First-principles data

| Crystal | Symmetry | System | Functional | Remark | Result |
|---|---|---|---|---|---|
| TiC | Fm-3m | Ar interstitial defect, a further low-energy defect structure, host C dislodged to an off-lattice position by Ar taking its site, 6 Ti and 13 C around the Ar atom, which lies 0.06 Å from the closest ideal C site | r²SCAN | not checked against measurements; the lowest interstitial has a host atom off its site, which may take a high barrier to reach | ZPE-uncorrected site energy measured from the r2SCAN-preferred argon site (coordination of 6 Ti and 4 C, host carbon displaced off the lattice sites) 0.14 eV |
| monoclinic HfO2 | P21/c | Si on Hf's site next to W on Hf's site, charge +1, spin 1/2, about C1 symmetry, nucleus: Si with 4 O at 1.64 to 1.71 Å, part of the defect, 3.82 Å from the atom with the most spin | r2SCAN on HSE06 geometries | the isotropic part lacks core polarization | isotropic part of the ²⁹Si hyperfine tensor -0.90 MHz; b(²⁹Si) (A∥ = a + 2b) -0.29 MHz |
| CH3CH(CH2)CH3 overlayer on Al-terminated D023-ZrAl3(110) | - | 1.47 nm² surface supercell | rev-vdW-DF2 | - | surface work function at 4.8 adsorbates/nm² 4.20 eV; q_Bader per adsorbate (average, 4.8 nm⁻²) -0.72 e; surface work function at 5.4 adsorbates/nm² 4.24 eV; q_Bader per adsorbate (average, 5.4 nm⁻²) -0.70 e |
| amorphous In-Zn oxide (In:Zn = 1:5) | - | O atom (bonded to 4 Zn; 2.97 Å from the defect) (the higher in shift of 2 such) at an O vacancy holding one H (charge +1; as H on metal; the missing O was bonded to 4 Zn; nearest metals Zn at 1.9 Å, Zn at 2.0 Å, Zn at 2.0 Å, Zn at 2.6 Å and In at 3.0 Å) | r²SCAN | not checked against measurements; a learned potential made the glass; without the cell's charged background, about 0.2 eV higher per unit of positive charge; with the core hole its sign may differ | O 1s BE shift (initial state only) vs. mean O BE of the defect-free film 0.51 eV; initial-state ΔBE(O 1s) vs. the same atom without the defect 0.18 eV |
| α-cristobalite SiO2(101) with 4.9 NH2 per nm² | - | etch step (*O)2SiF2 + HF(g) → (*O)SiF3 + *OH (HF breaking the Si-O back bond, with a neighbouring group of the surface as the proton's relay; once the site has reacted with 1 HF), 1.63 nm² cell | HSE06-D3(BJ)//r2SCAN+rVV10 | the surface is metastable, as it has a lower form | calculated initial thin-slab band gap including surface states 6.05 eV; highest occupied level of the slab relative to the vacuum level before reaction -6.88 eV; vacuum-referenced lowest unoccupied eigenvalue of the slab prior to the step -0.83 eV; calculated HOMO–LUMO gap of the thin slab with the reaction products adsorbed, including surface states 6.14 eV |
| wurtzite AlN | - | Ti replacing Al neighboring Si replacing Al, charge +1, spin 1/2, about C1 symmetry, nucleus: N with 3 Al at 1.87 to 1.88 Å and 1 Ti at 2.06 Å, 2.06 Å from the atom with the most spin | HSE06 | - | site-projected net spin of p character (PAW sphere) 0.003 electrons |
| hexagonal La2O3 | P-3m1 | C replacing O, net magnetization 2 μB (q = 0), 1 μB (q = -1) | HSE06 | such values missed their lab check | Franck–Condon shift d_FC in charge state 0, from the geometry of charge state -1 0.74 eV; electron–phonon coupling strength (Huang–Rhys factor) in charge state 0, from the geometry of charge state -1 22; accepting-mode phonon energy ħΩ for charge state 0, along the 0/-1 configuration coordinate 25 meV; Franck–Condon shift d_FC in charge state -1, from the geometry of charge state 0 0.75 eV; electron–phonon coupling strength (Huang–Rhys factor) in charge state -1, from the geometry of charge state 0 23; accepting-mode phonon energy ħΩ for charge state -1, along the 0/-1 configuration coordinate 25 meV |
| substitutional Cu on the Al site at the Σ7(321)[-111] symmetric tilt grain boundary in CsCl-type RuAl | - | 1.0 at/nm² of solute | PBEsol + Landauer transport | the same calculation in r2SCAN missed its lab check on pure metals' clean boundaries; may not be converged | increase in resistance-area product over the clean boundary -0.040 fΩ m²; area-normalized resistance 1.03 fΩ m²; average electron reflection coefficient 58.4 %; Landauer conductance per unit area 0.5682 ×10¹⁵ S/m² |